Computed values

r²SCAN run on HfNbNi2 [P-1] finished: net magnetic moment μ = 0.0 μB per atom
r²SCAN run on Mn4Al11 [P-1], (031) surface finished: surface energy per unit area = 1.5 J/m²
r²SCAN run on FeTaO4 [Pca21] finished: net magnetic moment μ = 0.0 μB per atom
r²SCAN run on W4Ge3 [C2/m] finished: net magnetic moment μ = 0.0 μB per atom